First-principles data

Calculations on polar orthorhombic hafnia-type HfO2(210) with an In(101) overlayer with r²SCAN+rVV10 with HSE06 band edges yield an n-SBH of 2.12 eV.

Calculations on P63/mmc Be(0001) on Cccm SrGa2Te4(010) with r²SCAN+rVV10 with HSE06 band edges (remark: this method failed a lab check: a barrier's change between two metals on one substrate) yield an n-SBH of 0.29 eV and a p-SBH of 0.55 eV.

Calculations on the interface between LaSi2 and SiGe(110) with r²SCAN with HSE06 band edges yield an n-SBH of 0.90 eV and a p-SBH of 0.14 eV.

With r²SCAN+rVV10 with HSE06 band edges, we obtain for Pmmn TaNi3(100) on a P63mc BeO(10-10) substrate (remark: this method failed a lab check: a barrier's change between two metals on one substrate) an n-SBH of 4.81 eV and a p-SBH of 4.78 eV.